In2B4P3Sb3 in P3m1 by PET-OMAD-S (machine-learned potential) -> c44 43.17 GPa, Voigt-Reuss-Hill Poisson ratio ν_VRH 0.262, Vickers hardness predicted by an empirical model 7.404 GPa, longitudinal sound speed in the polycrystalline material 5.344 km/s, isotropic aggregate V_S 3.034 km/s, Debye characteristic temperature from elastic data 376.4 K
BaSrCu₂ in P4/mmm by DFT (r2SCAN) -> electrical resistivity at 300 K 37.9 μΩ cm
Nb₅Pd in Cmmm by TM -> V/N 17.2 Å^3/atom
ZnCu4S4Te in I-4 by vdW-DF-cx -> density of states N(E) averaged over approximately E_F ± 0.2 eV 0.672 states/eV per atom
Rb₂NiBr₅ in I4mm by SevenNet-l3i5 (machine-learned potential) (remark: without LO-TO splitting) -> highest Γ-point phonon frequency 219 cm⁻¹
Ba2AgSbO6 in I4/m by DFT (r2SCAN) (remark: doubtful) -> direction-averaged hole mass m_h (harmonic mean) 1.992 m₀
GaAl3N3P in Cm, +3% biaxial strain in the (010) plane by DFT-PBEsol -> density of states N(E) averaged over approximately E_F ± 0.2 eV 0.085 states/eV per atom, ΔE vs. the undeformed cell 17.68 meV per atom, average in-plane stress (tensile positive) 6.962 GPa
Ca₂AuSi in Fm3̄m by vdW-DF-cx -> V/N 22.6 Å^3/atom
Zr3AlC2N2 in P3m1, on the lattice of Nb3AlC2N2 by DFT-PBEsol -> mean nearest-neighbour distance 1.994 Å, avg. NN distance at the Zr site (4 neighbors) 2.076 Å
Cu2In2STeSe2 in C2 by HISS+SOC -> V/N 24.9 Å^3/atom
Ge₃Sn₆C in R3m by hybrid DFT (HSE06) -> density of states N(E) averaged over approximately E_F ± 0.2 eV 0.107 states/eV per atom
SrNa₂SiSSe₃ in Cm by MACE-MPA-0 (machine-learned potential) -> formation energy per atom -1.18 eV atom⁻¹
BiSbIn₂O₆ in Pmn2₁ by DFT (r2SCAN) -> V/N 13.6 Å^3/atom
Ga3In2Bi5 in I-4m2 by PET-OMat-S (machine-learned potential) -> lowest Γ-point phonon frequency excluding acoustic modes (imaginary reported as negative) 17.13 cm⁻¹
Nb3AsP2 in P-6m2 by mBEEF -> formation energy per atom -0.90 eV atom⁻¹
beta-diniobium nitride by rSCAN -> density of states N(E) averaged over approximately E_F ± 0.2 eV 0.379 states/eV per atom